| crystal | symmetry | system | theory | computed band gap [eV] |
|---|---|---|---|---|
| AgBr<sub>2</sub>I(1 0 0) slab | C2/m, no. 12 | d<sub>slab</sub> = 11.0 Å | GGA-PBEsol | 0.41 |